La3RuAl3Si2 (space group P-62m) / DFT-r2SCAN / shear modulus: 45.1 GPa / Young's modulus: 113 GPa / Poisson ratio (ν): 0.26 / ρ_calc: 5.47 g/cc / bulk modulus −V(∂P/∂V): 74.7 GPa / Ranganathan–Ostoja-Starzewski anisotropy index: 1.4
CrZn8 intermetallic (space group I4/mmm) / DFT-r2SCAN / Drude plasma frequency: 6.90 eV / vF,rms: 10.2 ×10⁵ m/s / product of resistivity and mean free path: 11.2 ×10⁻¹⁶ Ω m² / smallest principal plasma frequency: 6.49 eV / maximum plasma energy ħω_p: 7.66 eV / ρλ product along the best axis: 9.44 ×10⁻¹⁶ Ω m²
AuF2 (gold difluoride) (space group Cmce) / r²SCAN+rVV10 / elastic constant C11: 120 GPa / elastic constant C12: 40.2 GPa / elastic constant C13: 67.8 GPa / elastic constant C22: 48.4 GPa / elastic constant C23: 36.9 GPa / elastic constant C33: 68.1 GPa
PdSn4P2 (palladium tin phosphide) (space group P2/m) / r²SCAN+rVV10 (remark: metallic, and in good metals electrons carry most of the heat) / Pugh's ductility index (B/G): 2.40 / longitudinal wave velocity: 4.16 km/s / speed of sound (transverse waves): 2.15 km/s / mean sound speed: 2.41 km/s / Debye temperature θD: 245 K / κL,min: 0.55 W/m-K
Sc3MnCo8 (space group R3m) / DFT-r2SCAN / DOS at EF: 1.06 per eV per atom
HfRhAu intermetallic (space group I4mm) / DFT-r2SCAN / DOS at EF: 0.67 per eV per atom
Th2PuSe3 (thorium plutonium selenide) (space group P-3m1) / r²SCAN+rVV10 / resistivity–mean free path product along the worst axis: 25.9 ×10⁻¹⁶ Ω m²
CaZrRh2 intermetallic (space group P4/mmm) / DFT-r2SCAN / reflectivity for light of wavelength 450 nm: 37 % / reflectivity for light of wavelength 550 nm: 46 % / reflectivity for light of wavelength 633 nm: 51 % / reflectivity for light of wavelength 650 nm: 53 %
K2CrCl5·H2O (space group Pnma) / r²SCAN+U / first-order pressure coefficient of the electronic gap: -51.9 meV/GPa / calculated slope of Eg versus the natural logarithm of volume: 0.82 eV / calculated dE_g^dir/d ln V: 0.50 eV / logarithmic volume derivative of the magnetic moment: 0.05 / bulk modulus −V(∂P/∂V): 15.8 GPa
Ti4AsN3 (space group P63/mmc) / DFT-r2SCAN / mean Bader atomic volume of titanium: 8.4 Å3 / mean Bader atomic volume of arsenic: 19.9 Å3 / mean Bader atomic volume of nitrogen: 11.7 Å3
La3Rh8Pt intermetallic (space group R-3m) / DFT-r2SCAN / avg. Bader charge (La): 1.50 e / avg. Bader charge (Rh): -0.44 e / avg. Bader charge (Pt): -0.97 e
Sr3Ge2P4 (space group P21/c) / r²SCAN+rVV10 / elastic constant C11: 97.2 GPa / elastic constant C12: 25.2 GPa / elastic constant C13: 38.0 GPa / elastic constant C22: 99.3 GPa / elastic constant C23: 37.4 GPa / elastic constant C33: 93.9 GPa
Ni2PtSi (nickel platinum silicide) (space group Fmmm) / DFT-HSE06 / calculated energy gap including spin-orbit interaction: 0.00 eV
LuB4 (space group P4/mbm) / DFT-r2SCAN / unscreened plasma energy of the conduction electrons: 3.58 eV / lowest principal unscreened plasma frequency: 2.99 eV / ħω of the lowest plasmon: 2.37 eV / extent of the optically clear region above the plasmon energy: 0.00 eV / opaque-surface solar absorptance α_sol: 50 % / T_vis of a 10 nm film: 51 %
Co-1212 (CoCu2YSr2O7) / r²SCAN+U / elastic constant C11: 191 GPa / elastic constant C12: 75.6 GPa / elastic constant C13: 70.3 GPa / elastic constant C22: 243 GPa / elastic constant C23: 89.6 GPa / elastic constant C33: 261 GPa
PdZnAl4 intermetallic (space group I41/amd) / DFT-r2SCAN / avg. Bader charge (Pd): -3.63 e / avg. Bader charge (Zn): -2.42 e / avg. Bader charge (Al): 1.51 e